At the r2SCAN meta-GGA level, SnK₂TeO₆ in No. 146 shows a volume per atom of 15.5 Å³/atom.
According to r2SCAN meta-GGA, La2Cu3 in Cmce has a 450 nm reflectance of 51 %, a 550 nm reflectance of 63 %, a 633 nm reflectance of 66 % and a 650 nm reflectance of 67 %.
According to r2SCAN meta-GGA, Pd₆MoMg in No. 123 (remark: metallic, and in good metals electrons carry most of the heat) has an electronic thermal conductivity from the Wiedemann–Franz law at 300 K of 23 W/mK, a B/G of 2.10, a vl of 5.33 km s⁻¹, a transverse speed of sound of 2.88 km s⁻¹, an average sound velocity of 3.21 km s⁻¹, a Debye temperature TD of 389 K and a minimum lattice thermal conductivity κ_min of 1.0 W/mK.
At the r2SCAN meta-GGA level, HfRuIrZn in F-43m shows a N(EF) of 0.67 per eV per atom.
At the r2SCAN+U level, BaFe₂P₂O₈ in No. 1 shows an electron effective mass me* along the a direction of 4.9 mₑ.
At the r2SCAN+rVV10 level, C16H19OP in Pc shows a modulus of elasticity in shear of 6.9 GPa, a Young's modulus (Y) of 17.5 GPa, a Poisson's ratio σ of 0.27, a density ρ of 1.28 g/cm³, an inverse volume compressibility of 12.5 GPa and a universal elastic anisotropy index of 0.42.
According to r2SCAN meta-GGA, HfZrSnN in P-6m2 has an E_f of -1.16 eV atom⁻¹.
At the r2SCAN meta-GGA level, YRbSi₂O₆ in No. 15 shows a shortest Si–O distance of 1.60 Å, a shortest Y–O distance of 2.21 Å and a shortest Rb–O distance of 2.80 Å.
At the r2SCAN meta-GGA level, Zr₂Sc₆O in No. 12 shows a net magnetic moment μ of 0.00 Bohr magnetons per atom.
According to r2SCAN meta-GGA, AlPd₃Ba₃ in No. 63 has a width of the hyperbolic region of 0.00 eV and an interband ε2 averaged over 800–2500 nm of 34.
According to r2SCAN meta-GGA, Sc₈O₃N₅ in No. 166 has a modulus of elasticity in shear of 153 GPa, a Young's modulus (Y) of 367 GPa, a Poisson's ratio σ of 0.20, a density ρ of 4.43 g/cm³, an inverse volume compressibility of 205 GPa and a universal elastic anisotropy index of 0.00.
According to r2SCAN meta-GGA, Au₅Cu₄Ni in No. 123 has a Bader partial charge averaged over Ni sites of 0.33 e, a Bader partial charge averaged over Cu sites of 0.37 e and a Bader partial charge averaged over Au sites of -0.36 e.